formula, symmetry, system, theory, remark, result
NiSi, No. 62, titanium dopant on a silicon site (Ti_Si), optB86b-vdW on r²SCAN geometries, not checked against measurements, "E_sol(Ti), μ_Ti = E_bulk(Ti), μ_Si = E_bulk(Si) 0.55 eV"
AuAl2, Fm-3m, "N trapped at a vacancy of Al, N next to 4 Al, one Au atom moved from its own site to a site of Al, including the vacancy's formation, N taken from N2 gas, removed Al referred to the pure element", r²SCAN+rVV10 on rescaled r²SCAN geometries, not checked against measurements, energy of solution ΔE_sol (ZPE not included) 1.85 eV; solution energy including r2SCAN zero-point energy 1.86 eV
AlRh, No. 221, "carbon at an interstitial site (C_i), C at the most stable site, with 2 Al and 4 Rh neighbors, relative to diamond", PBEsol on rescaled r²SCAN geometries, not checked against measurements, energy of solution ΔE_sol (ZPE not included) 4.29 eV
AlCV2, No. 194, copper dopant on a carbon site (Cu_C), optB86b-vdW on r²SCAN geometries, not checked against measurements, "Cu impurity formation energy, referenced to bulk Cu and diamond 5.76 eV"